Computed values

Bi2CN2O2 (space group P-3m1), +2.4% biaxial strain in the (10-10) plane by r²SCAN → energy relative to the unstrained cell 7.836 meV/atom, mean in-plane stress, positive in tension 3.457 GPa
Mo2WS2Se4 (space group Cm, no. 8), ε_biax = -3.6% in the (001) plane by rev-vdW-DF2 → energy relative to the unstrained cell 22.75 meV/atom, mean in-plane stress, positive in tension -5.536 GPa
AuPt2Ni2Sc (space group Imm2, no. 44), ε_biax = +2.4% in the (001) plane by PBEsol (remark: doubtful) → energy relative to the unstrained cell 14.28 meV/atom
FeCoPd4Ni5 (space group Cm), +3% biaxial strain in the (001) plane by EAM (force field) → energy relative to the unstrained cell 12.34 meV/atom, mean in-plane stress, positive in tension 4.842 GPa
MnFe2Si (space group Fm-3m), +3% biaxial strain in the (001) plane, other dimensions held by MACE-MPA-0 (machine-learned potential) → energy relative to the unstrained cell 23.86 meV/atom, mean in-plane stress, positive in tension 10.91 GPa
HfMnC (space group P-62m), -2.4% biaxial strain in the (0001) plane by PET-OMat-S (machine-learned potential) → energy relative to the unstrained cell 20.54 meV/atom, mean in-plane stress, positive in tension -12.20 GPa
MnP-type WP (space group Pnma), +1.5% uniaxial strain along [010] by PET-OMAD-S (machine-learned potential) → energy relative to the unstrained cell 2.386 meV/atom, uniaxial stress, positive in tension 3.534 GPa
Fe6MnGe6 (space group P6/mmm, no. 191), -2% uniaxial strain parallel to [11-20] by SevenNet-l3i5 (machine-learned potential) → energy relative to the unstrained cell 2.772 meV/atom, uniaxial stress, positive in tension -3.343 GPa
Sn2LaKO6 (space group I-42m, no. 121), ε_biax = -1% in the (001) plane by PBEsol → energy relative to the unstrained cell 2.525 meV/atom, mean in-plane stress, positive in tension -2.820 GPa
MgGaInO4 (space group R3m, no. 160), under biaxial strain of +1.6% in the (0001) plane, other dimensions fixed by PET-OMAD-S+D3(BJ) (machine-learned potential) → energy relative to the unstrained cell 6.640 meV/atom, mean in-plane stress, positive in tension 5.608 GPa
In3AlP2Sb2 (space group P3m1), +1% biaxial strain in the (10-10) plane by PBEsol → energy relative to the unstrained cell 1.660 meV/atom, mean in-plane stress, positive in tension 0.984 GPa
ZrGe (space group Pnma), -2.25% biaxial strain in the (001) plane, other dimensions held by CHGNet 0.3.0 (machine-learned potential) → energy relative to the unstrained cell 16.75 meV/atom, mean in-plane stress, positive in tension -7.321 GPa
ilmenite-type zinc metatitanate, ε_biax = +3% in the (0001) plane by rigid-ion Morse (force field) → energy relative to the unstrained cell 22.82 meV/atom, mean in-plane stress, positive in tension 11.26 GPa
Al2Ga2InP5 (space group I-4m2, no. 119), ε_biax = -1.5% in the (001) plane by GFN1-xTB (tight binding) → energy relative to the unstrained cell 3.187 meV/atom, mean in-plane stress, positive in tension -1.524 GPa
ordered Hg0.6Zn0.4Se (space group Cm, no. 8), +3% uniaxial strain parallel to [100] by PBEsol → energy relative to the unstrained cell 4.737 meV/atom, uniaxial stress, positive in tension 2.002 GPa
HfBa2OS3 (space group Immm, no. 71), under biaxial strain of +1% in the (001) plane, other dimensions fixed by SevenNet-0 (machine-learned potential) → energy relative to the unstrained cell 2.824 meV/atom, mean in-plane stress, positive in tension 1.790 GPa